With TASK, we obtain for MoSe3 (Imma, #74) an optical reflectivity at a wavelength of 589 nm of 43.45 %, a real part of the complex refractive index at 589 nm of 2.454, an extinction coefficient at 589 nm of 2.330, a real part of the complex refractive index at 193 nm of 1.525 and an extinction coefficient at 193 nm of 1.332. With HSE06, we obtain for Mo2Ru7Co3 (Pm) (+4.5% shear strain between [100] and [010]) a density of states N(E) averaged over approximately EF ± 0.4 eV of 0.561 states/eV per atom, a spin polarization ratio near the Fermi energy of -4.03 % and a largest local magnetic moment (spin contribution) of 2.067 μB. With MACE-MPA-0 (machine-learned potential), we obtain for GaMn3 (Pmm2, #25) a G_VRH of 55.98 GPa, a VRH-averaged elastic modulus E of 137.8 GPa, a total energy with respect to the P63/mmc structure of 44.17 meV per atom, a Poisson's ratio (Hill) of 0.231, a speed of sound (longitudinal, polycrystalline) of 4.496 km/s and a polycrystalline shear wave velocity of 2.659 km/s. With PBEsol+D4, we obtain for KRb3Li4Te4 (Pmm2) an energy per atom referenced to the I4mm atomic arrangement of -0.258 meV per atom.